[PET-OMat-S (machine-learned potential)] CoAg2Cu (Pmm2): V/N = 14.8 Å³ per atom
[SevenNet-0 (machine-learned potential)] ordered ScIn0.5Al0.5O3 (R3): V/N = 11.4 Å³ per atom